Calculated properties

Compound  Space group  Case  Functional  Remark  Result
Ru2CuAl3  Cmmm  on the lattice of Ru2AuAl3  r2SCAN meta-GGA  without LO-TO splitting  highest phonon wavenumber at q = 0 (without LO–TO splitting) 358 cm⁻¹
Y2In2GaN5  R-3m  -0.75% biaxial strain in the (10-10) plane  r²SCAN+SOC  -  strain energy 1.281 meV/atom; mean in-plane normal stress in the tension-positive convention -2.221 GPa
ordered ZrPtSn$_{0.5}$Si$_{0.5}$  R3m  -  GGA-PBEsol  -  minimum optical phonon frequency ω$_{min}$ at the Γ point (imaginary modes negative) 81.71 cm⁻¹; relative permittivity ε$_r$ (electronic contribution, averaged over directions) 16.71; isotropically averaged refractive index n(λ → ∞) 4.088
SnLa$_3$O  Imm2  -  BLYP  -  formation energy per atom -1.49 eV atom⁻¹
SrCaPt3Zn  R3m  -  MACE-MPA-0 (machine-learned potential)  -  average volume per atom 19.7 Å^3/atom
ordered K$_{0.5}$Na$_{1.5}$O  P$\bar{4}$m2  -  HSE06+BSE  -  E$_B$ of the lowest-lying direct exciton 0.732 eV; optical gap (lowest bright exciton) 2.719 eV; n(589 nm) with excitonic effects 2.106
Sr$_2$GeO$_4$  Ama2  -2% biaxial strain in the (010) plane  r2SCAN meta-GGA  without LO-TO splitting  highest phonon wavenumber at q = 0 (without LO–TO splitting) 766 cm⁻¹
PtIrTi  P6$_3$/mmc  -  PET-OMAD-S (machine-learned potential)  without LO-TO splitting  highest phonon wavenumber at q = 0 (without LO–TO splitting) 276 cm⁻¹
CdCu$_2$I$_4$  P$\bar{4}$2m  -  TASK  doubtful  average electron effective mass 0.33 m_0
Sc2AsSe  Pmmn  -  PET-OMAD-S (machine-learned potential)  -  bulk elastic modulus 85 GPa
Zr4AlSn  I422  -  GGA-PBEsol  -  basal-plane ρλ 15.54 10⁻¹⁶ Ω m²; ρ$_0$ × λ (∥ c) 15.88 10⁻¹⁶ Ω m²; ν$_{VRH}$ 0.258; longitudinal wave velocity of the polycrystalline aggregate 5.417 km/s; transverse sound velocity v$_t$ of the polycrystalline aggregate 3.094 km/s; elastic-constant Debye temperature T$_D$ 369.4 K
Mn$_2$B  I4/mcm  -  GGA-PBEsol  -  minimum optical phonon frequency ω$_{min}$ at the Γ point (imaginary modes negative) 243.6 cm⁻¹
Ta$_2$Se  P4/nmm  -  r²SCAN+rVV10  -  mean density of states in a window of roughly ±0.2 eV centred on E$_F$ 0.604 states/eV per atom
PdO2  P-3m1  -  HSE06+D3(BJ)  -  calculated lowest direct bandgap 2.844 eV
CdNi$_6$Ta  P4/mmm  -  r²SCAN+rVV10  -  formation energy per atom -0.15 eV atom⁻¹
ordered K$_{1.5}$Na$_{0.5}$Te  P$\bar{4}$m2  -  optB88-vdW  doubtful  direction-averaged hole mass m$_h$ (harmonic mean) 8.297 m_0